First-principles data

crystal & space group & system & functional & remark & isotropic HFCC for lanthanum-139 [MHz] & anisotropic ¹³⁹La hyperfine coupling constant b (A∥ = a + 2b) [MHz] \\
\hline
HfZrO$_4$ & Pc, #7 & Al$_\text{Hf}$-La$_\text{Zr}$ pair, polar orthorhombic phase, Hf and Zr in alternate (001) planes, charge -1, spin 1/2, about C1 symmetry, nucleus: La with 8 O at 2.32 to 2.75 Å, part of the defect, 2.5 Å from the atom with the most spin & HSE & this charge is never the stable one; the isotropic part lacks core polarization & 41.6 & 18.0 \\
hexagonal La$_2$O$_3$ & P$\bar{3}$m1, #164 & Ge$_\text{La}$-O$_\text{i}$ pair, charge +2, spin 1/2, about C1 symmetry, nucleus: La with 7 O at 2.31 to 2.72 Å, 3.64 Å from the atom with the most spin & DD-PBE0 on HSE06 geometries & the isotropic part lacks core polarization & 12.4 & 8.53 \\
monoclinic HfO$_2$ & P2$_1$/c, #14 & La$_\text{Hf}$-Si$_\text{Hf}$ pair, charge 0, spin 1/2, about C1 symmetry, nucleus: La with 7 O at 2.22 to 2.60 Å, part of the defect, 4.41 Å from the atom with the most spin & HSE & a lower, rearranged state exists; the isotropic part lacks core polarization & 35.8 & 9.62 \\
alpha-Al2O3 & R-3c & La on Al's site next to Zr on Al's site, charge +2, spin 1/2, about C1 symmetry, nucleus: La with 11 O at 2.13 to 3.07 Å, part of the defect, 4.13 Å from the atom with the most spin & r2SCAN on HSE06 geometries & the isotropic part lacks core polarization & 40.1 & 59.2 \\
ZrSiO4 & I41/amd & La on Zr's site next to a vacancy of O, charge +2, spin 1/2, about C1 symmetry, nucleus: La with 7 O at 2.28 to 2.44 Å, part of the defect, 4.85 Å from the atom with the most spin & DD-PBE0 on HSE06 geometries & the defect's images may have set the spin's place; the isotropic part lacks core polarization & 13.0 & 7.53 \\